Calculated properties

crystal, space group, case, theory, remark, result
bare β-Si3N4(0001), -, "surface Si atom (bonded to 3 N, and to Cl of the adsorbate; 0.2 Å below the adsorbate-free surface's top heavy atom) beside reacted HCl (split into Cl (on Si) and H (on N)), coverage 0.67 per nm²", r2SCAN on r2SCAN+rVV10 geometries, "the surface is metastable, as it has a lower form; other products may be lower", "Q_Bader of Si (ground state) 3.04 e; Si Bader charge (core-hole state, incl. hole charge) 2.87 e"
4H-SiC, #186, "pair made of Mg substituting for Si and interstitial H, 4H structure, charge state -1, at the silicon site coordinated by 4 carbon atoms at 1.88 to 1.89 Å", r2SCAN meta-GGA, -, Si Bader charge averaged over 2 atoms located 3.1 Å from the center of the defect 2.75 e; Si Bader charge averaged over 3 atoms located 3.3 Å from the center of the defect 2.75 e; C Bader charge averaged over 2 atoms located 3.3 Å from the center of the defect -2.73 e; Bader effective charge of an individual C atom at a distance of 3.5 Å from the defect center -2.74 e; Si Bader charge averaged over 2 atoms located 3.5 Å from the center of the defect 2.73 e
α-cristobalite SiO2(101) with 4.9 single silanols per nm², -, "surface Si atom (bonded to 3 O, and to O of the adsorbate; 1.9 Å below the adsorbate-free surface's top heavy atom) beside reacted MeCHO (turned into C2H5O2 (with OH from the slab, on Si)), coverage 0.61 per nm²", r2SCAN on r2SCAN+rVV10 geometries, other products may be lower, "Q_Bader of Si (ground state) 3.23 e; Si Bader charge (core-hole state, incl. hole charge) 3.50 e"
"bare NiSi(010), in the setting Pnma, whose b is the shortest axis", -, "surface Si atom (bonded to 4 Ni, and to C of the adsorbate; 0.1 Å above the adsorbate-free surface's top heavy atom) beside intact adsorbed CF2, coverage 0.89 per nm²", r2SCAN on r2SCAN+rVV10 geometries, "the thin slab distorts; the surface is metastable, as it has a lower form; at best metastable, as a reacted form is lower; a bond of the surface opens", "Q_Bader of Si (ground state) 0.92 e; Si Bader charge (core-hole state, incl. hole charge) 0.02 e"
amorphous Ta4N5 with one Ta atom replaced by Si, -, mean value over the sites sampled, r2SCAN meta-GGA, a learned potential made the glass, Si Bader charge 2.39 e; atomic volume of Si from Bader analysis 6.6 Å3; magnetic moment per Si atom 0.0 μ_B; nearest-neighbor distance of Si 1.73 Å
"Si(100)-(2×1), with one OH and one H on each dimer, and every OH on the same side of the row", -, "surface Si atom (bonded to O and 2 Si, and to Cl of the adsorbate; 1.5 Å below the adsorbate-free surface's top heavy atom) beside reacted Cl2 (split into 2 × Cl (on Si)), coverage 0.85 per nm²", r2SCAN on r2SCAN+rVV10 geometries, other products may be lower, "Q_Bader of Si (ground state) 1.34 e; Si Bader charge (core-hole state, incl. hole charge) 0.59 e"
pristine MgO (100) facet, -, "Si atom (bonded to 4 F, and to O of the surface) of intact adsorbed SiF4, coverage = 0.71/nm2", r2SCAN on r2SCAN+rVV10 geometries, -, "Q_Bader of Si (ground state) 3.26 e; Si Bader charge (core-hole state, incl. hole charge) 3.51 e; adsorbate's uptake of Bader electrons in response to core ionisation (overstates the charge transfer) 0.29"
"bare, unpassivated (001) surface of the C54 polymorph of TiSi2", -, surface Si atom (bonded to 2 Si and 4 Ti; 0.1 Å below the surface's top heavy atom; one of 16 alike), r2SCAN on r2SCAN+rVV10 geometries, "the thin slab distorts; the surface is metastable, as it has a lower form", "Q_Bader of Si (ground state) -0.65 e; Si Bader charge (core-hole state, incl. hole charge) -1.19 e; range (max − min) of Si 2p3/2 shifts over like atoms in the initial-state approximation 0.13 eV"
bare α-Al2O3(0001), -, "Si atom (bonded to 4 O) of intact adsorbed Si(OEt)4, coverage 0.73 per nm²", r2SCAN on r2SCAN+rVV10 geometries, -, "Q_Bader of Si (ground state) 3.20 e; Si Bader charge (core-hole state, incl. hole charge) 3.41 e; adsorbate's uptake of Bader electrons in response to core ionisation (overstates the charge transfer) 0.09"
bare NiAl(110), -, "Si atom (in SiH3; bonded to 3 H, and to 2 Ni of the surface) of reacted SiH3Cl (split into SiH3 (on Ni) and Cl (on Al and Ni)), coverage 1.08 per nm²", r2SCAN on r2SCAN+rVV10 geometries, other products may be lower, "Q_Bader of Si (ground state) 1.68 e; Si Bader charge (core-hole state, incl. hole charge) 0.62 e; adsorbate's uptake of Bader electrons in response to core ionisation (overstates the charge transfer) 1.13"
gaseous diiodosilane (SiH2I2), -, "Si atom (bonded to 2 H and 2 I), molecule in isolation", r2SCAN on r2SCAN+rVV10 geometries, -, "Q_Bader of Si (ground state) 2.35 e; Si Bader charge (core-hole state, incl. hole charge) 1.05 e"
Si2N2O, Cmc21, "Zn on Si's site, charge -2, atom: Si with 1 O at 1.56 Å and 3 N at 1.75 Å, 3.1 Å from the defect", r2SCAN meta-GGA, -, QTAIM atomic charge of Si in the ground state 3.13 e; shift in the QTAIM atomic charge of Si from its value in the defect-free crystal -0.02 e
clean Si-Co-Si trilayer-terminated CoSi2(111), -, "surface Si atom (bonded to Co and Si, and to 2 O of the adsorbate; 0.4 Å above the adsorbate-free surface's top heavy atom) beside reacted O3 (split into 2 × O (on Si) and O (on Co and Si)), coverage = 0.91/nm2", r2SCAN on r2SCAN+rVV10 geometries, other products may be lower, "Q_Bader of Si (ground state) 1.78 e; Si Bader charge (core-hole state, incl. hole charge) 1.35 e"
GaSb, #216, "Si substituting for Sb at an intrinsic stacking fault (ISF) on (111), defect charge of -1", r2SCAN meta-GGA, -, "QTAIM charge of Si in the site adjacent to the fault plane -0.18 e; dNN(Si), site closest to fault plane 2.428 Å; Bader charge of Si far from the fault -0.18 e; nearest-neighbor distance of Si far from the fault 2.426 Å"
adsorbate-free Ir (111) facet, -, "Si atom (in Br2Si; bonded to 2 Br, and to 2 Ir of the surface) of reacted SiBr4 (split into Br2Si (on Ir) and 2 × Br (on Ir)), coverage = 0.98/nm2", r2SCAN on r2SCAN+rVV10 geometries, other products may be lower, "Q_Bader of Si (ground state) 1.94 e; Si Bader charge (core-hole state, incl. hole charge) 0.66 e; adsorbate's uptake of Bader electrons in response to core ionisation (overstates the charge transfer) 1.72"
bare Cu(111), -, "Si atom (in Cl3Si; bonded to 3 Cl, and to Cu of the surface) of reacted SiCl4 (split into Cl3Si (on Cu) and Cl (on Cu)), coverage 1.14 per nm²", r2SCAN on r2SCAN+rVV10 geometries, other products may be lower, "Q_Bader of Si (ground state) 2.01 e; Si Bader charge (core-hole state, incl. hole charge) 1.34 e; adsorbate's uptake of Bader electrons in response to core ionisation (overstates the charge transfer) 0.95"